DFT results

Compound; Symmetry; Functional; Energy above hull [meV/atom]; Density [g/cm³]; expt.
VOF (vanadium(III) oxyfluoride); Pnma; r2SCAN+U; 35; 4.80; VOF (rutile, P42/mnm): density = 4.41 g/cm³ (X-ray density, X-ray cell)